ordered YGa2Sc0.5Al0.5N4 [#156] by DFT (PBEsol) (remark: doubtful: the cell and its end members may not have kept one structure) → enthalpy of mixing ΔH_mix from the P3m1 end members YGa2AlN4 and YGa2ScN4 5.601 meV/atom